First-principles data

indium antimonide-I, fluorine interstitial (F_i) by hybrid DFT (HSE06) (remark: an unsure finite-size correction; a lower state may be missing; spin-orbit coupling matters here, and is left out; a charge may not be stable; this method missed its lab check) => transition level above valence band (+1/-1) 0.05 eV, transition level below conduction band (+1/-1) 0.31 eV
W_N (inner site) in free-standing monolayer WSi2N4 by r²SCAN+rVV10 (remark: such values missed their lab check) => transition level above valence band (+1/0) 0.19 eV, transition level below conduction band (+1/0) 2.05 eV, transition level relative to the vacuum level (+1/0) -5.02 eV, transition level above valence band (0/-1) 1.62 eV, transition level below conduction band (0/-1) 0.62 eV, transition level relative to the vacuum level (0/-1) -3.60 eV
polar orthorhombic hafnium oxide (Pca2_1, orthorhombic), hydrogen interstitial (H_i), most favourable atomic arrangement for each defect charge by DFT (r2SCAN) (remark: not checked against measurements) => transition level above valence band (+1/-1) 3.23 eV, pressure coefficient of the transition level's height above the valence band (+1/-1) 5 meV/GPa, pressure coefficient of the transition level's depth below the conduction band (+1/-1) 6 meV/GPa
Au adsorbed on free-standing monolayer 1T-ZrSe2 by hybrid DFT (HSE06) (remark: a charge is only barely stable; such values missed their lab check) => transition level above valence band (0/-1) 1.17 eV, transition level below conduction band (0/-1) 0.04 eV, transition level relative to the vacuum level (0/-1) -5.01 eV
Br on S's site in free-standing monolayer 1T-ZrS2 by rev-vdW-DF2 (remark: a shallow level, mostly set by the cell's size; depends on the cell's size; such values missed their lab check) => transition level above valence band (+1/0) 0.94 eV, transition level below conduction band (+1/0) 0.20 eV, transition level relative to the vacuum level (+1/0) -5.66 eV
AlSb (aluminum antimonide) (F-43m, cubic), aluminum-site hafnium (Hf_Al) by r²SCAN+rVV10 with HSE06 band edges + a polaron self-interaction correction (remark: spin-orbit coupling matters here, and is left out; less sure for a partly filled d or f shell; a charge may not be stable; this method missed its lab check) => transition level above valence band (+1/0) 1.11 eV, transition level below conduction band (+1/0) 0.65 eV
Al7BN8 (Cm, monoclinic), boron-site tin (Sn_B), ordered alloy by DD-RSH-CAM (remark: this method missed its lab check) => transition level above valence band (+1/-1) 4.40 eV, transition level below conduction band (+1/-1) 1.52 eV
HfZrO4 (P-1), Mg on Hf's site, an ordered alloy by r²SCAN with HSE06 band edges + a polaron self-interaction correction (remark: a charge may not be stable; the host's gap may be too narrow; the carriers probably lie mostly on the host's atoms) => transition level above valence band (0/-1) 1.13 eV, transition level below conduction band (0/-1) 4.25 eV, transition level above valence band (-1/-2) 1.20 eV, transition level below conduction band (-1/-2) 4.17 eV